Calculated properties

Formula & Space group & System & Theory & Remark & Result \\
\hline
monoclinic HfO$_2$ ($\bar{1}$11) slab, initially bare and then modified by exchanging O for 2 F (3.1 per nm²) & - & recoil ejection of Hf from the surface, Hf given momentum along the outward surface normal, 4 Hf-O and 3 Hf-F bonds to the rest of the surface, Δz = 1.78 Å below the highest atom, 1.31 nm² cell, 0 K & r²SCAN & - & mean hafnium-oxygen bond length to the surface before the kick 2.08 Å; mean hafnium-fluorine bond length to the surface before the kick 2.22 Å; QTAIM charge of the kicked Hf atom prior to the kick 2.70 e; avg. Bader charge (bonded F neighbors, pre-kick) -0.76 e; avg. Bader charge (bonded O neighbors, pre-kick) -1.29 e \\
Ir(cod)Cp adsorbed on Ir(211) & - & cod: 1,5-cyclooctadiene & RPBE//rev-vdW-DF2 & the same calculation in rev-vdW-DF2 missed its lab check; an adsorbate's ring lies on the surface, and has nearly left its metal & formation energy (against Ir(cod)Cp(g)) -1.28 eV; ΔE$_f$ (vs. Ir(s), CH$_4$(g), H$_2$(g)) 14.90 eV \\
a-SiO_x with x = 1.5 (simulation cell: Si$_{44}$O$_{66}$) & - & one NH3 molecule, at one cell's bottleneck, in a ring of 7 Si and 5 O atoms, centred 1.57 Å from the nearest atom of the undisturbed glass, closest contact H to O 1.80 Å & PBE0-D3(BJ) on r2SCAN+rVV10 geometries & not checked against measurements; the glass is a bond-switching model; for the intact gas, which may also react with the glass; a lower path may be missing & permeation activation energy E$_P$ (maximum along the most favorable pathway through the glass, measured from the free gas) 0.89 eV; diffusion activation energy E$_D$ (maximum along the most favourable pathway through the glass, measured from the most stable site) 1.54 eV \\
Ge DB (Ge_2Si back-bonded) near SiO$_2$/relaxed Si$_{0.25}$Ge$_{0.75}$(001) & - & 0.5 Å into the Si0.25Ge0.75 from interface 2, total charge 0, reaction: Ge-H + H′2 → Ge-H′ + HH′ & RPBE & one path at one site in one model; the same calculation in HSE06 missed its lab check & forward activation energy 2.82 eV; energy of the transition state relative to the final state 2.01 eV; energy of reaction (final minus initial state) 0.81 eV \\
hydroxylated anatase TiO$_2$(001) surface (4.7 terminal OH/nm²) & - & Ti atom (in C11H19O2Ti; bonded to 2 O and 5 C, and to O of the surface) of the adsorbed product of the step O-Ti(C5Me5)(OMe)2* + H2O → O-Ti(C5Me5)(OH)(OMe)* + MeOH (earlier: Ti(C5Me5)(OMe)3 binds at O-H and loses OMe as MeOH), surface coverage 0.78 nm⁻² & PBEsol ΔSCF on r2SCAN+rVV10 geometries & not checked against measurements; the real surface's full reconstruction is left out; the product may have lower forms; less sure for a transition metal in a compound & core-level Ti 2p3/2 binding-energy shift (relative to Ti bonded to 3 O and 5 C in gaseous Ti(C5Me5)(OMe)3) 0.91 eV \\
an O vacancy with added 2 H near the interface of SiO2 on the polar faces of Al0.25Ga0.75N & - & 1.0 Å into the amorphous SiO2 from interface 1, the metal face, (0001), of Al0.25Ga0.75N against SiO2 & HSE & one site in one model; this method missed its lab check & defect transition level (+2/0) above E$_V$ of Al$_{0.25}$Ga$_{0.75}$N 2.11 eV \\
zincblende InP & F$\bar{4}$3m, cubic & $\mathrm{Ta_{In}}$ defect, M$_{tot}$ = 0 μ_B at q = +2, M$_{tot}$ = 1 μ_B at q = +1 & DD-r2SCAN & such values missed their lab check & full width at half maximum of the emission band at 0 K for hole capture at charge +1 0.14 eV \\
amorphous multicomponent oxide with In, Ga and Zn cations in a mole ratio of 2:1:1 & - & Zn atom (neighbours O at 1.90, 1.92 and 2.15 Å; H at 1.70 Å; nearest metal In at 2.88 Å; 1.7 Å from the defect) at an O vacancy holding one H (charge -1; as H on metal; the missing O was bonded to 3 In and 1 Zn; nearest metals Zn at 1.7 Å, In at 1.9 Å, In at 2.0 Å, In at 2.4 Å and Ga at 3.7 Å) & LAK on r2SCAN geometries & such values missed their lab check; a learned potential made the glass; it may ionize in a larger cell; metals trap two of the electrons, and in HSE06 such forms are almost never as stable as charge +1 & ⁶⁷Zn quadrupolar coupling constant C_Q 30.7 MHz; EFG asymmetry parameter η 0.68 \\
added hydrogen atom in amorphous Cu$_{60}$Zr$_{40}$ & - & most stable site in one supercell, with Zr atoms at 2.03, 2.05, 2.10 and 2.10 Å & r²SCAN & a learned potential made the glass & ν$_{min}$ of the three H modes (host fixed) 1020 1/cm; intermediate of the three vibrational eigenfrequencies of the H atom in a static host 1182 1/cm; highest of the three local vibrational mode (LVM) frequencies of H in the frozen host 1255 1/cm \\
Ta2AlC & P63/mmc & Na migration by the interstitial mechanism & r²SCAN & not checked against measurements & migration barrier within the (001) plane 0.26 eV; upper limit on the migration energy for diffusion in all three dimensions 8.48 eV; highest saddle-point energy along the Na diffusion path relative to bulk Na 5.03 eV \\
the reactant complex of the gas-phase ligand exchange RhF6 + TiCl4 → RhClF5 + TiCl3F & - & quartet & PW6B95-D3(BJ)//ωB97X-D3(BJ) & not checked against measurements & H$_{rel}$ (298 K, separated reactants as zero) -161.6 kJ/mol \\
bare Si(111), with adatoms and rest atoms (2×2) & - & Cl atom (bonded to Si of the surface) of reacted SiMe3Cl (split into C3H9Si (on Si) and Cl (on Si)), surface coverage 0.65 nm⁻² & r2SCAN on r2SCAN+rVV10 geometries & the real surface's full reconstruction is left out; other products may be lower & Bader atomic charge q(Cl) in the electronic ground state -0.76 e; Bader atomic charge q(Cl) in the core-hole final state, hole charge counted -0.04 e; increase in the adsorbate's Bader electron population with the core hole (an overestimate of the charge transfer) 0.25 \\
interstitial O near the a-Al$_2$O$_3$/a-InGa$_3$Zn$_2$O$_8$ interface & - & 6.9 Å deep in the amorphous InGa$_3$Zn$_2$O$_8$ measured from interface #2, number of bonds: 2 to O for charge +2 e, 1 to Ga and 2 to In for charge -2 e & HSE & one site in one model; this method missed its lab check & Fermi level above the amorphous InGa$_3$Zn$_2$O$_8$ VBM at which charge states +2 and +1 have equal formation energy 1.20 eV; energy from the +2/+1 transition level up to the amorphous InGa$_3$Zn$_2$O$_8$ CBM 1.66 eV; Fermi level above the amorphous Al$_2$O$_3$ VBM at which charge states +2 and +1 have equal formation energy 0.78 eV; energy from the +2/+1 transition level up to the amorphous Al$_2$O$_3$ CBM 4.65 eV; Fermi level above the amorphous InGa$_3$Zn$_2$O$_8$ VBM at which charge states +1 and 0 have equal formation energy 1.56 eV; energy from the +1/0 transition level up to the amorphous InGa$_3$Zn$_2$O$_8$ CBM 1.30 eV \\
amorphous oxide of In and Ga in the atomic ratio 1:1 & - & In atom (neighbours O at 2.06, 2.08, 2.08, 2.17 and 2.18 Å; nearest metal In at 3.27 Å; 2.61 Å from the defect) at interstitial H (charge +1; as a hydroxyl; nearest metals In at 2.5 Å, In at 2.6 Å, In at 2.7 Å, Ga at 2.8 Å and Ga at 2.8 Å) & r²SCAN & such values missed their lab check, which had only other elements; a learned potential made the glass; includes a lasting rearrangement of the glass & C_Q(¹¹⁵In) 178 MHz; EFG asymmetry parameter η 0.46 \\
nickel on the Al sublattice at the Σ3 (111)[1$\bar{1}$0] symmetric tilt grain boundary in RuAl with the CsCl structure & - & solute coverage of 1.62 nm⁻² & GGA-PBEsol & - & μ(Ni solute) 0.00 μB \\
Al$_2$O$_3$/Si(001) & - & Si atom (bonded to 1 P at 2.29 Å and 3 Si at 2.36 to 2.44 Å; bonded to the added P; 1.7 Å into the Si from the interface) at a Si dangling bond (backed by three Si) with P in place of the Si (charge 0; 0.7 Å into the Si from the interface) in a stack & HSE06 ΔSCF & atoms' shifts narrowly missed their lab check; one small model of the interface; the frozen core made Si's shifts 12% too large in test molecules & Si 2p XPS chemical shift from the mean binding energy inside the defect-free silicon 0.50 eV \\
bixbyite In2O3 & Ia-3 & Ti on In's site next to Zn on In's site, charge +1, spin 1/2, on the In site with 6 O at a mean 2.19 Å and the In site with 6 O at a mean 2.19 Å, about C1 symmetry & DD-PBE0 on HSE06 geometries & a lower, rearranged state exists & sum of In atomic spin populations -0.02 electrons; sum of O atomic spin populations 1.02 electrons; sum of Ti atomic spin populations 0.00 electrons; sum of Zn atomic spin populations 0.00 electrons \\
gas-phase dissociation BMe3(SMe2)⁺ → BMe3 + Me2S⁺ & - & - & ωB97M-V//ωB97X-D3(BJ) & not checked against measurements & dissociation energy D_0 0.41 eV \\
amorphous Ta2O5 with 4.7 OH per nm² & - & surface O atom (bonded to 2 Ta, and to Ti of the adsorbate; 1.8 Å below the adsorbate-free surface's top heavy atom) beside the adsorbed product of the step O-H* + Ti(OiPr)4 → O-Ti(OiPr)3* + iPrOH, coverage 0.79 per nm² & HSE06 ΔSCF on r2SCAN+rVV10 geometries & its lab check passed, but had no case like this; one small patch, and a learned potential made the glass; the surface is metastable, as it has a lower form; the product may have lower forms & E$_B$(O 1s) (adsorbate-free surface E$_{vac}$ = 0, calibrated to one experimental line) 535.02 eV; ΔBE(O 1s) vs. the substrate peak -0.30 eV \\
(100) face of TiN with no adsorbed species & - & one impact of a neutral 5 eV F atom, along the surface normal, targeted 0.1 Å off the highest Ti atom, path 0.10 Å from Ti (0.2 Å deep) and 0.10 Å from N (2.2 Å deep), 0 K slab, depth zero at the host's highest atom, positive downward & r2SCAN molecular dynamics & the total energy wasn't well conserved; one trajectory, not a mean & increase in potential energy at t = 1 fs -2.93 eV; increase in potential energy at t = 7.9 fs -4.05 eV; increase in potential energy at t = 14.3 fs -4.95 eV; increase in potential energy at t = 20.6 fs 3.86 eV; increase in potential energy at t = 25.7 fs -3.61 eV; increase in potential energy at t = 35.4 fs -1.23 eV \\
hydroxylated wurtzite ZnO(10$\bar{1}$0) with 3.0 terminal OH, 3.0 bridging OH and 3.0 H$_2$O per nm² & - & reaction O-H* + SiCl4 → O-SiCl3* + HCl (first ligand exchange), A = 1.34 nm² per surface cell & rev-vdW-DF2//r2SCAN+rVV10 & r2SCAN+rVV10 missed its lab check on barriers; a barrierless path may exist; a higher saddle may lie on the way; a lower path may exist; the saddle covers only part of the step & ΔE‡ (from an intermediate) 1.71 eV; apparent activation energy (TS relative to the separated reactants) 0.46 eV; E$_a$,rev (from an intermediate) 1.24 eV \\
amorphous Si$_{40}$O$_{40}$N$_{18}$C$_{10}$H$_{14}$ cell representing SiOCN with 11 at.% H & - & reaction Si-O + CH3OH → Si-OCH3 + H-O of one molecule with one Si-O bond, minimum over the sampled bonds of this type & rev-vdW-DF2 on r2SCAN+rVV10 geometries & the same calculation in r2SCAN+rVV10 missed its lab check on reaction energies; the glass is a bond-switching model & E(product) − E(empty glass) − E(free molecule) -0.58 eV \\
reaction Mo(PhEt)2* → Mo(PhEt)* + PhEt* on Mo(110) precovered with 9.1 CO per nm² & - & 1.75 nm² cell, PhEt: ethylbenzene & optB88-vdW//rev-vdW-DF2 & the same calculation in rev-vdW-DF2 missed its lab check on clean surfaces' barriers; includes a transfer of charge that depends on the cell, and is probably overstated; the path may rise further; only an estimate, as no saddle converged & activation energy from the adsorbed reactant 1.36 eV \\
β-Ga$_2$O$_3$ & C2/m, monoclinic & $\mathrm{Zn_{Ga}}$-$\mathrm{Mg_{Ga}}$ pair, charge -1, spin 1/2, on the Ga site with 4 O at a mean 1.84 Å and the Ga site with 6 O at a mean 2.00 Å, about C1 symmetry, nucleus: Ga with 4 O at 1.83 to 1.87 Å, 3.36 Å from the atom with the most spin & DD-PBE0 on HSE06 geometries & the isotropic part lacks core polarization & Fermi contact term for ⁶⁹Ga -13.8 MHz; anisotropic part (A∥ − a$_{iso}$)/2 of the ⁶⁹Ga hyperfine interaction 0.45 MHz \\
2H-MoSe$_2$ & - & $\mathrm{C_{i}}$ defect & r2SCAN+rVV10 & the spin is unsure; a lower state may be missing & number of singly occupied orbitals in the +1 charge state 1; C local moment for q = +1 (PAW sphere) 0.02 μB \\
amorphous SnO2 & - & reaction Sn-O + NH3 → Sn-NH2 + H-O of one molecule with one Sn-O bond, at one 2.05 Å bond picked for a low transition state, with the attacked Sn bonded to 5 O, and the leaving O to 3 Sn at angles of 106° and 126° to the bond, at the transition state & r2SCAN+rVV10 & a learned potential made the glass; other bonds change too; the attacked bond doesn't fully break & Bader charge on the attacked Sn atom 2.49 e; Bader charge on the leaving O atom -1.30 e; q$_{Bader}$(N of the molecule) -1.42 e; Bader charge on the transferred H atom 0.63 e \\
zinc-blende GaAs & F-43m & As on Ga's site next to Si on Ga's site, charge +1, atom: Ga with 4 As at 2.43 to 2.49 Å, 4.0 Å from the defect & r²SCAN & - & ground-state q$_{Bader}$(Ga) 0.67 e; Δq$_{Bader}$(Ga) relative to the pristine bulk 0.00 e \\
gaseous Mg(OMe)2 & - & name: dimethoxomagnesium & G0W0@ωB97X-D3(BJ)//ωB97X-D3(BJ) & - & binding energy of occupied level 1 counted down from the HOMO, degenerate levels counted once 10.0 eV \\
single Re adatom on a MoS$_2$ monolayer & - & - & rev-vdW-DF2 & the same calculation in r2SCAN+rVV10 missed its lab check on barriers; the adatom is metastable, as it's lower once it enters or rearranges the surface; it may sink or react before it hops; assumes that the spin changes freely along the path & activation energy for adatom hopping along the easiest direction 1.619 eV; second-lowest directional hopping barrier for surface diffusion 1.619 eV \\
α-Al2O3 & R-3c & interstitial Rh, charge 0, spin 1/2, about C1 symmetry, nucleus: Al with 5 O at 1.80 to 1.98 Å, 2.42 Å from the atom with the most spin & DD-PBE0 on HSE06 geometries & the isotropic part lacks core polarization & ²⁷Al isotropic hyperfine coupling constant -21.0 MHz; ²⁷Al anisotropic hyperfine constant b (A∥ = a + 2b) 0.52 MHz \\
transition state for protolytic cleavage in the gas-phase reaction of SiH$_3$N(CH$_3$)$_2$ and CH$_3$SH to form SiH$_2$(N(CH$_3$)$_2$)(SCH$_3$) plus H$_2$ & - & on the singlet potential energy surface & ωB97X-D3(BJ) & - & H–H bond-forming distance 0.95 Å; Mayer bond-order index for the developing H-H bond 0.44 \\
pristine Co(0001) & - & O atom (bonded to 2 H, and to Co of the surface) of intact adsorbed H2O, surface coverage 1.19 nm⁻² & PBEsol ΔSCF on r2SCAN+rVV10 geometries & not checked against measurements & shift in O 1s core ionisation energy (binding energy plus adsorbate-free surface work function) relative to oxygen attached to 2 H in H$_2$O gas -1.62 eV \\